| Formula | Symmetry | Case | Theory | E_surf [J/m²] |
|---|---|---|---|---|
| La2Th2Ge3 | I2_13 | (301) facet | r²SCAN | 1.1 |
| TiRe2 | I4/mmm | (110) surface | r²SCAN | 3.1 |